Within r2SCAN meta-GGA, BaYF5 (P4/mmm) (-0.75% biaxial strain in the (001) plane) is found to have a unit cell dimension a of 3.830 Å, a c of 6.672 Å, a mass density of 5.450 g/cc, a mean nearest-neighbour distance of 2.405 Å, a minimum distance from F to its nearest neighbors of 2.284 Å and a longest F bond length in the first coordination shell of 2.835 Å. Within HSE06 hybrid DFT, cubic magnesium zirconium sulfide (Mg6ZrS8) (No. 225) is found to have a theoretical minimum direct band gap of 3.044 eV.